Computed values

Ru in place of one Ti atom 0.4 Å below the Si/Ti-terminated TiSi(210) surface, axes b < c < a | rev-vdW-DF2 (remark: this method missed its lab check on pure metals) | substitution energy (Ru taken from solid Ru, Ti returned to solid Ti): 0.34 eV | segregation energy (from the like site 5.1 Å deep, negative if this site is favored): -1.03 eV
amorphous Ga2O3, Ga atom (bonded to 4 O; to 5 O without the defect; 2.50 Å from the defect) at interstitial H (charge -1; as a hydroxyl; nearest metals Ga at 2.3 Å, Ga at 2.3 Å, Ga at 2.4 Å, Ga at 2.5 Å and Ga at 2.9 Å) | HSE06 on r2SCAN geometries (remark: such values missed their lab check; a learned potential made the glass; metals trap two of the electrons; includes a lasting rearrangement of the glass) | quadrupole coupling C_Q of ⁷¹Ga: 17.2 MHz
BP (F-43m), (110) surface, 19.2 Å slab, relaxed in the 1×1 cell, cut between atomic planes 1.60 Å apart, with B and P outermost on both sides, for the B atom 0.48 Å below the outermost atom | r2SCAN meta-GGA | outward displacement from the bulk site: -0.34 Å | lateral displacement from the bulk site: 0.25 Å | Bader charge: 0.33 e | shortest B-P distance: 1.89 Å
Co dopant at the coincident-lattice interphase boundary between Ir(111) and body-centred cubic Ta(110), 1 solute per 0.77 nm², 6:5 surface unit cell match, twist angle 19.5°, Ta strain 0.8% and -1.3% | RPBE (remark: the same calculation in r2SCAN missed its lab check; an idealized interface, with no sites tried inside the Ta; the conductor would break within itself first) | Rice-Wang change in the work of separation per solute atom (negative if embrittling) (solute on the Ir fracture surface): -0.13 eV
bare monoclinic ZrO2(-111), ordered monolayer of the sulfonic acid C10H5F17O3S (R-SO3H → RSO3* + H*, R = 1H,1H,2H,2H-perfluorodecyl, H* on a surface anion), 2.25 molecules per nm², 1 per cell | rev-vdW-DF2 (remark: this kind of calculation missed its lab check; such tilts were far too large) | tilt of the tails from the surface normal: 57 degrees
HfZrO4 (Pc, #7), vacancy–Mg defect pair (VO–MgHf), polar orthorhombic phase, Hf and Zr in alternate (001) planes, charge +1, spin 1/2, on the O site with 2 Hf and 1 Zr at a mean 2.11 Å, about C1 symmetry, nucleus: O with 2 Hf at 2.15 to 2.22 Å and 2 Zr at 2.20 to 2.22 Å, 2.73 Å from the atom with the most spin | r2SCAN on HSE06 geometries (remark: this charge is never the stable one; in a test radical the isotropic part was over 25% off the all-electron value) | isotropic ¹⁷O hyperfine coupling a: -2.78 MHz | axial ¹⁷O hyperfine coupling b (A∥ = a + 2b): -3.93 MHz
gas-phase dissociative ionization e⁻ + Nb(tBu)Cl4 → Nb(tBu)Cl3 + Cl⁺ + 2 e⁻ | ωB97M-V//ωB97X-D3(BJ) (remark: not checked against measurements) | thermochemical threshold energy at 0 K: 15.76 eV
amorphous In-Ga-Zn oxide (In:Ga:Zn = 2:3:1), Ga atom (bonded to 4 O; 1.98 Å from the defect) at an O vacancy (charge +2; the missing O was bonded to 2 Ga and 1 Zn; nearest metals Ga at 2.0 Å, Zn at 2.1 Å, Zn at 2.7 Å, Ga at 3.2 Å and Ga at 3.2 Å) | HSE06 on r2SCAN geometries (remark: such values missed their lab check; a learned potential made the glass; includes a lasting rearrangement of the glass; the sign means little, as η is near 1) | quadrupole coupling C_Q of ⁷¹Ga: -18.4 MHz